Computed values

•N≡Ga3 dangling bond with an added H, near the interface of Si3N4 on GaN(1-100), 0.8 Å into the GaN from interface 1
functional: r2SCAN
remark: one site in one model; a lower structure may be missing; not checked against measurements
ΔE_b (positive if bound) with respect to H_i 5.3 Å deep in the GaN, E_F = E_CBM(GaN): 3.03 eV